Simulation summary

1. clean Si(001)-2×1, band of the scissor of SiH2 bonded to Cl and Si (one mode per cell) at the reacting site after the step SiH3Cl(g) → SiH2Cl* + H* (at the two atoms of one dimer (bare Si and bare Si)), 2.4 nm² cell: r2SCAN+rVV10 (remark: not checked against measurements; this method's intensities are noisy on Si and Ge, and weak ones by twofold or more; the product may have lower forms) IR intensity per cell with the field normal to the surface 26 km/mol